GaPSe4 in I-4 by r2SCAN+rVV10 -> B_0 26 GPa
Cu3Rh2Y in P6/mmm by r2SCAN -> main component V_zz of the EFG tensor at Y 10.5 ×10²¹ V/m², EFG asymmetry parameter η at the Y site 0.00, main component V_zz of the EFG tensor at Rh -6.47 ×10²¹ V/m², EFG asymmetry parameter η at the Rh site 0.00, main component V_zz of the EFG tensor at Cu 4.47 ×10²¹ V/m², EFG asymmetry parameter η at the Cu site 0.24
K3ErSi3O10H2 in Pnma by r2SCAN shifted to the HSE06 gap -> refractive index in the long-wavelength limit 1.58, ion-clamped dielectric constant 2.49, refractive index at a wavelength of 589 nm 1.59, optical birefringence (λ → ∞) 0.019, birefringence value (Δn) at λ = 589 nm 0.019, Abbe number V_d 71
Hf3N4 in Fd-3m by r2SCAN -> bulk/shear modulus ratio 2.23, compressional wave velocity 5.88 km/s, v_t 3.11 km/s, Debye sound velocity v_D 3.48 km/s, Debye characteristic temperature 438 K, minimum lattice thermal conductivity κ_min 1.2 W/m·K